Computed values

Calculations on the Te primary knock-on atom (PKA) in Sb₂Te₃ (tetradymite structure, bonded to 6 Sb, 140-atom cell at 0 K, at r2SCAN+rVV10's lattice, kicked along [0.66 -1 0.34 -0.02], 48° from pointing at a bonded neighbour, on a line that passes 0.9 Å from the Te atom 4.2 Å ahead, one trajectory after a recoil of 15.7 eV) with HSE06 on r2SCAN geometries (remark: not checked against measurements) yield a potential energy over the perfect crystal's (at the trajectory's highest frame) of 11.76 eV.